Calculated properties

With r2SCAN, we obtain for Y3Rh2Ir7 [R-3m] a single-crystal elastic constant C11 of 353 GPa, a single-crystal elastic constant C12 of 178 GPa, a single-crystal elastic constant C13 of 137 GPa, a single-crystal elastic constant C33 of 381 GPa, a single-crystal elastic constant C44 of 49.9 GPa and a single-crystal elastic constant C14 of 18.9 GPa.
Calculations on La6Bi2AsTe3 [C2/m] with r²SCAN+rVV10 yield a single-crystal elastic constant C44 of 64.2 GPa, a single-crystal elastic constant C55 of 25.6 GPa, a single-crystal elastic constant C66 of 21.3 GPa, a single-crystal elastic constant C15 of 19.1 GPa, a single-crystal elastic constant C25 of -9.9 GPa and a single-crystal elastic constant C35 of -7.5 GPa.
With r2SCAN, we obtain for Rh2Se3 [Pbcn] a single-crystal elastic constant C11 of 240 GPa, a single-crystal elastic constant C12 of 74.6 GPa, a single-crystal elastic constant C13 of 71.4 GPa, a single-crystal elastic constant C22 of 224 GPa, a single-crystal elastic constant C23 of 115 GPa and a single-crystal elastic constant C33 of 220 GPa.
Calculations on Hf2TiC2 [C2/m] with r2SCAN yield a single-crystal elastic constant C11 of 372 GPa, a single-crystal elastic constant C12 of 82.8 GPa, a single-crystal elastic constant C13 of 99.4 GPa, a single-crystal elastic constant C22 of 419 GPa, a single-crystal elastic constant C23 of 91.1 GPa and a single-crystal elastic constant C33 of 349 GPa.
With r2SCAN, we obtain for Mg2SnGeP4 [I-4] a single-crystal elastic constant C11 of 99.1 GPa, a single-crystal elastic constant C12 of 49.6 GPa, a single-crystal elastic constant C13 of 54.5 GPa, a single-crystal elastic constant C33 of 86.8 GPa, a single-crystal elastic constant C44 of 45.5 GPa and a single-crystal elastic constant C66 of 39.6 GPa.
Calculations on RuRhCuGe [F-43m] with r2SCAN yield a single-crystal elastic constant C11 of 334 GPa, a single-crystal elastic constant C12 of 185 GPa and a single-crystal elastic constant C44 of 113 GPa.
With r2SCAN, we obtain for Sr2Mg3Si4 [C2/m] a single-crystal elastic constant C46 of 3.0 GPa.
With r²SCAN+rVV10, we obtain for C4H8N2O6U [C2/c] a single-crystal elastic constant C11 of 58.4 GPa, a single-crystal elastic constant C12 of 15.5 GPa, a single-crystal elastic constant C13 of 12.4 GPa, a single-crystal elastic constant C22 of 18.2 GPa, a single-crystal elastic constant C23 of 22.1 GPa and a single-crystal elastic constant C33 of 66.4 GPa.
With r2SCAN, we obtain for Ba2SrNbO6 [P2_1/c] a single-crystal elastic constant C46 of 8.2 GPa.
Calculations on La6PSe5 [C2/m] with r²SCAN+rVV10 yield a single-crystal elastic constant C46 of 28.0 GPa.
With r2SCAN, we obtain for LaGaOS2 [Pca2_1] a single-crystal elastic constant C44 of 36.2 GPa, a single-crystal elastic constant C55 of 37.1 GPa and a single-crystal elastic constant C66 of 35.2 GPa.
With r2SCAN, we obtain for MgPt2RhO6 [Cmmm] a single-crystal elastic constant C11 of 341 GPa, a single-crystal elastic constant C12 of 155 GPa, a single-crystal elastic constant C13 of 126 GPa, a single-crystal elastic constant C22 of 355 GPa, a single-crystal elastic constant C23 of 146 GPa and a single-crystal elastic constant C33 of 339 GPa.
With r²SCAN+rVV10, we obtain for (H3O)2ZrF6 [C2/c] a single-crystal elastic constant C11 of 50.3 GPa, a single-crystal elastic constant C12 of 26.0 GPa, a single-crystal elastic constant C13 of 31.0 GPa, a single-crystal elastic constant C22 of 76.0 GPa, a single-crystal elastic constant C23 of 29.4 GPa and a single-crystal elastic constant C33 of 98.8 GPa.
Calculations on K(HF)(H2PO4) [P21/c] with r2SCAN yield a single-crystal elastic constant C11 of 31.4 GPa, a single-crystal elastic constant C12 of 15.2 GPa, a single-crystal elastic constant C13 of 18.4 GPa, a single-crystal elastic constant C22 of 36.0 GPa, a single-crystal elastic constant C23 of 19.5 GPa and a single-crystal elastic constant C33 of 35.2 GPa.
Calculations on Ni5Ga3Sn2 [Cmcm] with r2SCAN yield a single-crystal elastic constant C44 of 68.5 GPa, a single-crystal elastic constant C55 of 68.5 GPa and a single-crystal elastic constant C66 of 75.9 GPa.
With r2SCAN, we obtain for La2GeWO8 [I-4] (remark: elastically unstable) a single-crystal elastic constant C16 of -58.1 GPa.